r²SCAN on HSE06 geometries predicts that Zr on Mg's site in MgO (space group Fm-3m) (charge +1, spin 1/2, about D4h symmetry, nucleus: Mg with 6 O at 2.07 to 2.14 Å, 3.02 Å from the atom with the most spin, mean of 4 alike) has a quadrupole coupling eQVzz/h of ²⁵Mg of 1.31 MHz and a net spin on the atom (in its Voronoi cell) of 0.008 electrons.